Simulation summary

orthorhombic AlBN₂(010) slab (space group Pmc2₁, No. 26), 15.0 Å film | MACE-MPA-0 (machine-learned potential) | γ_surf: 2.26 J/m2
ZrSnS₄, two-dimensional structure | PBEsol | VBM depth below vacuum: 6.47 eV
tetragonal ScHfRu₂ (space group P4/mmm, No. 123) | PBE | Debye temperature from elastic constants: 359.8 K
Ge4STe3 (space group Pm) | PBEsol | directionally averaged hole effective mass (harmonic mean): 0.167 m0
W4FeCoB4 (space group C2/m) | PBE | crystal density: 14.31 g cm⁻³ | mean nearest-neighbour distance: 2.105 Å | lattice parameter a: 7.796 Å | unit-cell parameter b: 4.578 Å | c-axis lattice parameter: 6.359 Å | angle β between the conventional lattice vectors a and c: 114.0 °
monoclinic yttrium(III) chloride (YCl₃) (space group C2/m, No. 12), two-dimensional structure, 1 layer | HSE06@PBE | VBM depth below vacuum: 9.36 eV
orthorhombic Ti₂NbTaSi₄ (space group Pmmm, No. 47) | PBE | lattice parameter a: 3.577 Å | unit-cell parameter b: 4.551 Å | c-axis lattice parameter: 7.538 Å
GaAl2As2Sb (space group Cm) | PET-OMAD-S (machine-learned potential) | mean atomic volume: 24.8 A^3/atom
monoclinic ordered ZnS₀.₆Se₀.₄ (space group Cm, No. 8), neutral S_Se (site 2 of 2), 30-atom cell | HSE06@PBE | calculated maximum bandgap in the neighbourhood of the Fermi energy: 2.438 eV | calculated energy separation between the highest filled and lowest empty states: 2.438 eV
GaInP2 (space group C2/m), Te substituting for P, 1 in 18 | LDA (remark: doubtful: it includes the strain energy of another functional's geometry) | energy of substitution: -0.05 eV
trigonal InGaAsSb(112̄0) slab (space group P3m1, No. 156), 8.7 Å film | PBE | E_vac − E_CBM: 3.96 eV
Al4PAs2Sb (space group P-42m) | PET-OMat-S (machine-learned potential) | Debye temperature from elastic constants: 368.7 K
1T-hafnium diselenide, two-dimensional structure, 4 layers | LDA (remark: doubtful: the gap is so narrow that the bands may be inverted) | directionally averaged hole effective mass (harmonic mean): 0.167 m0
rhombohedral Zr₄MoC₅ (space group R3̄m, No. 166), Se_C (site 3 of 3), 20% Se | PBEsol | mean density of states in a window of roughly ±0.4 eV centred on EF: 0.457 states/eV per atom
orthorhombic ordered Mo₀.₅W₀.₅O₃ (space group Amm2, No. 38) | PBEsol (remark: doubtful: the cell and its end members may not have kept one structure) | ΔE_mix vs. Cmcm WO₃ and Cmcm MoO₃: 1.836 meV atom⁻¹
monoclinic copper germanium sulfide(010) slab (space group Cc, No. 9), 5.7 Å film | PBE | mean nearest-neighbour distance: 2.245 Å | geometric slab thickness excluding atomic radii: 4.213 Å | shortest interatomic distance: 2.209 Å